Simulation summary

La8Si5As (I-4), neutral B in an interstitial position (B_i), 28-atom host supercell / r2SCAN meta-GGA / density of electronic states g(E) within roughly 0.4 eV on either side of the Fermi level: 0.563 states/eV per atom
Mg15InCu4Ga4 (C2) / MS1 / density of electronic states g(E) within roughly 0.4 eV on either side of the Fermi level: 0.365 states/eV per atom
Nb4VN5 (P-6m2), O substituting for N (site 2 of 3), 1 in 20 / DFT (PBEsol) / density of electronic states g(E) within roughly 0.4 eV on either side of the Fermi level: 0.128 states/eV per atom
Sr2Pt4Ga3Si (C222) / r2SCAN meta-GGA / density of electronic states g(E) within roughly 0.4 eV on either side of the Fermi level: 0.415 states/eV per atom
Li2NbOsO6 (R-3), vanadium dopant on an Os site, 1 out of 4 / r2SCAN meta-GGA (remark: not the ground state) / density of electronic states g(E) within roughly 0.4 eV on either side of the Fermi level: 0.144 states/eV per atom / near-E_F spin polarization: 51.61 % / total magnetization of the cell: 8.775 μ_B / highest spin magnetic moment among all atomic sites: 1.280 μ_B
V11Fe (C2/m), neutral vanadium vacancy (Vac_V) (site 1 of 5), 24-atom host supercell / TASK / density of electronic states g(E) within roughly 0.4 eV on either side of the Fermi level: 1.226 states/eV per atom
Ba2Zn3Ga4Sn (P-4m2), neutral Ba interstitial, 30-atom cell / HSE06 hybrid DFT / density of electronic states g(E) within roughly 0.4 eV on either side of the Fermi level: 0.242 states/eV per atom
TiSiNbGe3 (C2) / HSE12s / density of electronic states g(E) within roughly 0.4 eV on either side of the Fermi level: 0.272 states/eV per atom
Hf3ZrC2N2 (C2/m), neutral Hf vacancy (next to 3 C and 3 N), 32-atom cell / DFT (PBEsol) / density of electronic states g(E) within roughly 0.4 eV on either side of the Fermi level: 0.184 states/eV per atom
ScFe6Ge4 (R-3m), Al substituting for Ge (10-fold site), 1 in 16 / r2SCAN meta-GGA (remark: not the ground state) / density of electronic states g(E) within roughly 0.4 eV on either side of the Fermi level: 0.487 states/eV per atom / near-E_F spin polarization: -18.41 % / total magnetization of the cell: 62.34 μ_B / highest spin magnetic moment among all atomic sites: 2.784 μ_B
L12 Ni3Ge (Pm-3m), Pt dopant on a Ge site (PtGe), 1 out of 8 / DFT (PBEsol) / density of electronic states g(E) within roughly 0.4 eV on either side of the Fermi level: 0.982 states/eV per atom
CoAl7 (P2/m), Ge dopant on an Al site (GeAl) (site 2 of 5), 14.3% Ge doping / DFT (PBEsol) / density of electronic states g(E) within roughly 0.4 eV on either side of the Fermi level: 0.438 states/eV per atom
CaCuBN (P4/nmm), Cd dopant on a Ca site (CdCa), 1 out of 8 / HSE06 hybrid DFT / density of electronic states g(E) within roughly 0.4 eV on either side of the Fermi level: 0.222 states/eV per atom
SrCo2Ga2 (I4/mmm) / DFT (PBEsol) / density of electronic states g(E) within roughly 0.4 eV on either side of the Fermi level: 0.636 states/eV per atom
Ge3Si7C2 (P3m1), Sb dopant on a Ge site (SbGe) (next to 1 Ge and 3 Si), 1 out of 12 / HSE06 hybrid DFT / density of electronic states g(E) within roughly 0.4 eV on either side of the Fermi level: 0.092 states/eV per atom
Sr3Fe2SnO9 (P-3) / r2SCAN meta-GGA / density of electronic states g(E) within roughly 0.4 eV on either side of the Fermi level: 0.085 states/eV per atom / highest spin magnetic moment among all atomic sites: 3.365 μ_B
BaSrPt2Pb6 (Amm2) / rMGGAC / density of electronic states g(E) within roughly 0.4 eV on either side of the Fermi level: 0.378 states/eV per atom
Sc3HfAl8 (R3m) / HSEsol / density of electronic states g(E) within roughly 0.4 eV on either side of the Fermi level: 0.370 states/eV per atom
InB4Sb5 (Cm) / HSE06 hybrid DFT / density of electronic states g(E) within roughly 0.4 eV on either side of the Fermi level: 0.051 states/eV per atom
V8Ni (I4/mmm) / r2SCAN meta-GGA / density of electronic states g(E) within roughly 0.4 eV on either side of the Fermi level: 1.136 states/eV per atom
La2Fe2CoPtB4 (C222) / DFT-LDA (remark: doubtful: the average over energy may be far from the value at the Fermi level itself, and can even change the other way) / density of electronic states g(E) within roughly 0.4 eV on either side of the Fermi level: 0.475 states/eV per atom
Ti4MoRu3 (P4/mmm), neutral Ru on the Ti site (RuTi) (next to 4 Mo and 4 Ru), 32-atom host supercell / r2SCAN+rVV10 / density of electronic states g(E) within roughly 0.4 eV on either side of the Fermi level: 0.473 states/eV per atom
TiNi9Sb2 (P4/mmm), neutral Ti vacancy, 48-atom cell / HSE06 hybrid DFT (remark: doubtful: the average over energy may be far from the value at the Fermi level itself, and can even change the other way) / density of electronic states g(E) within roughly 0.4 eV on either side of the Fermi level: 0.390 states/eV per atom
BaZnGa (P63/mmc) / vdW-DF3-opt1 / density of electronic states g(E) within roughly 0.4 eV on either side of the Fermi level: 0.849 states/eV per atom
Nb6FeRh (Pm-3), Ru dopant on a Rh site (RuRh), 1 out of 4 / HSE06 hybrid DFT (remark: doubtful: the average over energy may be far from the value at the Fermi level itself, and can even change the other way) / density of electronic states g(E) within roughly 0.4 eV on either side of the Fermi level: 0.500 states/eV per atom
BaMg5Au2 (Immm) / HSE06 hybrid DFT / density of electronic states g(E) within roughly 0.4 eV on either side of the Fermi level: 0.462 states/eV per atom
In2AlN2As (P3m1), neutral H in an interstitial position (H_i), 24-atom host supercell / DFT (PBEsol) / density of electronic states g(E) within roughly 0.4 eV on either side of the Fermi level: 0.115 states/eV per atom
La2IrGe3 (Fmmm), Fe dopant on an Ir site (FeIr), 1 out of 4 / DFT (PBEsol) / density of electronic states g(E) within roughly 0.4 eV on either side of the Fermi level: 0.566 states/eV per atom / near-E_F spin polarization: -13.90 % / total magnetization of the cell: 1.261 μ_B / highest spin magnetic moment among all atomic sites: 1.698 μ_B
Cr3WMo2C6 (P3m1), neutral Mo vacancy (VMo) (site 1 of 2), 48-atom host supercell / rev-vdW-DF2 / density of electronic states g(E) within roughly 0.4 eV on either side of the Fermi level: 0.339 states/eV per atom
Be12Fe (I4/mmm), Pt dopant on a Fe site (PtFe), 1 out of 4 / HSE06 hybrid DFT / density of electronic states g(E) within roughly 0.4 eV on either side of the Fermi level: 0.130 states/eV per atom
Ca2MgZn3 (R-3m) / PBEsol+D3(BJ) / density of electronic states g(E) within roughly 0.4 eV on either side of the Fermi level: 0.595 states/eV per atom
Sc5Rh2Au (Fmmm) / HSE06 hybrid DFT / density of electronic states g(E) within roughly 0.4 eV on either side of the Fermi level: 0.627 states/eV per atom